DFT results

Formula & Symmetry & System & Theory & Remark & Result \\
\hline
WLa$_6$O$_{12}$ & #148 & La-on-W antisite (LaW), growth conditions giving the lowest defect formation energy & r²SCAN with HSE06 band edges & further charges may be stable & E$_{form}$ at the VBM (q = -2) 5.69 eV; E$_{form}$ at the VBM (q = -3) 6.78 eV \\
VGaO$_4$ & #12 & vanadium-site Mo (Mo$_{\mathrm{V}}$), growth conditions giving the lowest defect formation energy & r²SCAN with HSE06 band edges & further charges may be stable & E$_{form}$ at the VBM (q = +1) -2.54 eV; E$_{form}$ at the VBM (q = 0) 0.47 eV \\
Y4N2S3 & Pnnm & F on S's site, site 4g at 0.3 0.8 0, in the growth that favours it most & r²SCAN with HSE06 band edges & further charges may be stable & E$_{form}$ at the VBM (q = +1) -0.87 eV; E$_{form}$ at the VBM (q = 0) 1.21 eV \\
K2GeF6 & P-3m1 & Sb on Ge's site, in the growth that favours it most & r²SCAN with HSE06 band edges & - & E$_{form}$ at the VBM (q = 0) 1.04 eV \\
rhombohedral BaTiO3 & R3m & interstitial Ti, in the growth that favours it most & r²SCAN with HSE06 band edges & further charges may be stable & E$_{form}$ at the VBM (q = +2) -2.31 eV \\
spinel Sn$_3$N$_4$ & #227 & N-site S (SN), Δμ from equilibrium with the host's decomposition products & r²SCAN with HSE06 band edges & further charges may be stable & E$_{form}$ at the VBM (q = +1) -0.20 eV \\
BiYO$_3$ & #161 & Bi-site Sn (SnBi), growth conditions giving the lowest defect formation energy & r²SCAN with HSE06 band edges & - & E$_{form}$ at the VBM (q = +1) -0.97 eV \\
Li2W2O7 & P-1 & S on O's site, site 2i at 0.08 0.71 0.87, in the growth that favours it most & r²SCAN with HSE06 band edges & further charges may be stable & E$_{form}$ at the VBM (q = +1) -0.55 eV \\
NbVO5 & Pnma & O vacancy, site 4a at 0 0 0, in the growth that favours it most & r²SCAN with HSE06 band edges & further charges may be stable; The perfect crystal gains by a distortion that a defect or a carrier set off in another calculation, so it is probably unstable at 0 K, and these numbers are for the undistorted form & E$_{form}$ at the VBM (q = +1) -1.32 eV \\
beta-Li3TaO4 & C2/c & W on Ta's site, in the growth that favours it most & r²SCAN with HSE06 band edges & - & E$_{form}$ at the VBM (q = +1) -3.57 eV; E$_{form}$ at the VBM (q = 0) 0.90 eV; E$_{form}$ at the VBM (q = -1) 5.79 eV; E$_{form}$ at the VBM (q = -2) 11.03 eV; E$_{form}$ at the VBM (q = -3) 16.61 eV \\
Ti$_5$BaO$_{11}$ & #14 & interstitial Ba (Ba$_{\mathrm{i}}$), growth conditions giving the lowest defect formation energy & r²SCAN with HSE06 band edges & - & E$_{form}$ at the VBM (q = +2) -2.01 eV; E$_{form}$ at the VBM (q = +1) 1.76 eV \\
Ti$_2$ZrPb$_3$O$_9$ & #25 & Zr-site Nb (NbZr), growth conditions giving the lowest defect formation energy & r²SCAN with HSE06 band edges & further charges may be stable & E$_{form}$ at the VBM (q = +1) -2.28 eV \\
ilmenite-type ZnGeO3 & R-3 & Cl on O's site, in the growth that favours it most & r²SCAN with HSE06 band edges & - & E$_{form}$ at the VBM (q = +1) -0.75 eV \\
ZrCaGeO$_5$ & #2 & Ge-site Al (AlGe), growth conditions giving the lowest defect formation energy & r²SCAN with HSE06 band edges & - & E$_{form}$ at the VBM (q = 0) 2.31 eV; E$_{form}$ at the VBM (q = -1) 3.62 eV \\
PtF$_4$ & #43 & F-site S (SF), Wyckoff position 16b at (0.12, 0.09, 0.26), most favourable chemical potential limit for the defect & r²SCAN with HSE06 band edges & - & E$_{form}$ at the VBM (q = -1) 5.77 eV \\
Ta$_4$Ba$_5$O$_{15}$ & #164 & O-site Cl (ClO), 6i, frac. coords. 0.16 0.84 0.39, growth conditions minimizing the defect's E$_{form}$ & r²SCAN with HSE06 band edges & further charges may be stable & E$_{form}$ at the VBM (q = +1) -1.96 eV \\